| compound | system | method | remark | result |
|---|---|---|---|---|
| amorphous In-Ga oxide (In:Ga = 1:5) | O atom (bonded to 2 Ga; to 1 In and 2 Ga without the defect; 3.63 Å from the defect) at interstitial H (charge -1; as a hydroxyl; nearest metals Ga at 2.5 Å, Ga at 2.6 Å, Ga at 2.8 Å, Ga at 3.0 Å and Ga at 3.2 Å) | r²SCAN | such values missed their lab check; a learned potential made the glass; metals trap two of the electrons, and in HSE06 such forms are almost never as stable as charge +1; includes a lasting rearrangement of the glass; the sign means little, as η is near 1 | quadrupole coupling C_Q of ¹⁷O -4.29 MHz; field-gradient asymmetry η 0.95 |
| a-InZnO (In:Zn = 1:1) | O atom (bonded to 3 In and 1 Zn at 2.09 to 2.22 Å), defect-free quenched configuration #6 | r2SCAN with semicore states | such values missed their lab check; a learned potential made the glass | quadrupole coupling C_Q of ¹⁷O -3.08 MHz |
| a-InZnO (In:Zn = 5:1) | O atom (bonded to 4 In at 2.13 to 2.23 Å), defect-free quenched configuration #7 | r2SCAN with semicore states | such values missed their lab check; a learned potential made the glass; the sign means little, as η is near 1 | quadrupole coupling C_Q of ¹⁷O 2.21 MHz |
| a-InGaO (In:Ga = 1:2) | O atom (bonded to 1 In and 2 Ga at 1.84 to 2.11 Å), defect-free quenched configuration #5 | LAK on r2SCAN geometries | such values missed their lab check; a learned potential made the glass | quadrupole coupling C_Q of ¹⁷O 4.06 MHz |
| amorphous In-Ga-Zn-O (In:Ga:Zn = 1:3:6) | O atom (bonded to 1 In and 3 Zn; 2.54 Å from the defect) at interstitial H (charge -1; as H on metal; nearest metals Zn at 1.7 Å, Zn at 1.8 Å, Zn at 1.9 Å, Zn at 2.4 Å and Ga at 3.1 Å) | r²SCAN | such values missed their lab check; a learned potential made the glass; usually not the lowest form at this charge; includes a lasting rearrangement of the glass | quadrupole coupling C_Q of ¹⁷O 2.08 MHz; field-gradient asymmetry η 0.17 |
| amorphous In-Ga-Zn-O (In:Ga:Zn = 1:4:1) | O atom (bonded to 2 Ga and 1 Zn at 1.87 to 1.90 Å), defect-free quenched configuration #5 | LAK on r2SCAN geometries | such values missed their lab check; a learned potential made the glass | quadrupole coupling C_Q of ¹⁷O 6.49 MHz |
| amorphous In-Ga-Zn-O (In:Ga:Zn = 1:1:2) | O atom (bonded to 1 In, 1 Ga and 2 Zn at 1.83 to 2.36 Å), defect-free quenched configuration #8 | LAK on r2SCAN geometries | such values missed their lab check; a learned potential made the glass | quadrupole coupling C_Q of ¹⁷O -1.83 MHz |
| amorphous InGaZnO4 of low density (5.24 g/cm³) | O atom (bonded to 1 In, 1 Ga and 2 Zn; 3.43 Å from the defect) at interstitial H (charge +1; as a hydroxyl; nearest metals Ga at 2.4 Å, In at 2.6 Å, Zn at 2.7 Å, Ga at 2.9 Å and Zn at 3.4 Å) | LAK on r2SCAN geometries | such values missed their lab check; a learned potential made the glass | quadrupole coupling C_Q of ¹⁷O -3.27 MHz |
| a-InZnO (In:Zn = 1:2) | O atom (bonded to 1 In and 4 Zn; to 1 In and 3 Zn without the defect; 3.03 Å from the defect) at an O vacancy holding one H (charge -1; as H on metal; the missing O was bonded to 4 Zn; nearest metals Zn at 1.7 Å, Zn at 1.8 Å, Zn at 2.3 Å, Zn at 3.2 Å and Zn at 3.4 Å) | LAK on r2SCAN geometries | such values missed their lab check; a learned potential made the glass; it may ionize in a larger cell; metals trap two of the electrons, and in HSE06 such forms are almost never as stable as charge +1; includes a lasting rearrangement of the glass | quadrupole coupling C_Q of ¹⁷O -3.24 MHz |
| amorphous Ga-Zn oxide (Ga:Zn = 5:1) | O atom (bonded to 2 Ga and 1 Zn; 2.40 Å from the defect) at an O vacancy (charge +2; the missing O was bonded to 3 Ga; nearest metals Ga at 2.0 Å, Ga at 2.1 Å, Ga at 2.7 Å, Ga at 2.7 Å and Zn at 3.2 Å) | HSE06 on r2SCAN geometries | such values missed their lab check; a learned potential made the glass | quadrupole coupling C_Q of ¹⁷O 6.19 MHz |
| a-InZnO (In:Zn = 2:1) | O atom (bonded to 3 In and 1 Zn; 3.96 Å from the defect) at interstitial H (charge -1; as H on metal; nearest metals Zn at 1.7 Å, In at 2.0 Å, Zn at 2.5 Å, In at 3.1 Å and In at 3.3 Å) | r²SCAN | such values missed their lab check; a learned potential made the glass; usually not the lowest form at this charge; includes a lasting rearrangement of the glass | quadrupole coupling C_Q of ¹⁷O 2.36 MHz; field-gradient asymmetry η 0.51 |
| amorphous In-Ga-Zn-O (In:Ga:Zn = 2:1:2) | O atom (bonded to 3 In and 1 Ga at 1.91 to 2.21 Å), defect-free quenched configuration #7 | LAK on r2SCAN geometries | such values missed their lab check; a learned potential made the glass | quadrupole coupling C_Q of ¹⁷O 1.00 MHz |
| a-GaZnO (Ga:Zn = 2:1) | O atom (bonded to 1 Ga and 3 Zn; to 1 Ga and 2 Zn without the defect; 3.58 Å from the defect) at an O vacancy (charge +2; the missing O was bonded to 2 Ga and 1 Zn; nearest metals Ga at 2.3 Å, Zn at 2.3 Å, Ga at 2.4 Å, Ga at 3.1 Å and Ga at 3.4 Å) | r²SCAN | such values missed their lab check; a learned potential made the glass | quadrupole coupling C_Q of ¹⁷O 3.50 MHz; field-gradient asymmetry η 0.48 |
| amorphous In-Ga-Zn-O (In:Ga:Zn = 2:3:1) | O atom (bonded to 1 In and 2 Ga; 2.80 Å from the defect) at an O vacancy with one H 2.6 Å away (charge -1; as H on metal; the missing O was bonded to 3 In; the metals nearest to the vacant site are In at 1.5 Å, In at 2.0 Å, In at 2.3 Å, Ga at 3.1 Å and Zn at 3.2 Å) | r²SCAN | such values missed their lab check; a learned potential made the glass; metals trap two of the electrons, and in HSE06 such forms are almost never as stable as charge +1; the sign means little, as η is near 1 | quadrupole coupling C_Q of ¹⁷O -4.46 MHz; field-gradient asymmetry η 0.97 |
| a-InZnO (In:Zn = 1:3) | O atom (bonded to 1 In and 3 Zn at 2.00 to 2.15 Å), defect-free quenched configuration #7 | r2SCAN with semicore states | such values missed their lab check; a learned potential made the glass | quadrupole coupling C_Q of ¹⁷O 3.42 MHz |
| amorphous In-Ga oxide (In:Ga = 2:1) | O atom (bonded to 3 In and 1 Ga; 2.78 Å from the defect) at an O vacancy (charge +2; the missing O was bonded to 2 In and 1 Ga; nearest metals Ga at 2.0 Å, In at 2.3 Å, In at 2.6 Å, Ga at 2.9 Å and Ga at 3.7 Å) | r²SCAN | such values missed their lab check; a learned potential made the glass | quadrupole coupling C_Q of ¹⁷O -3.95 MHz; field-gradient asymmetry η 0.41 |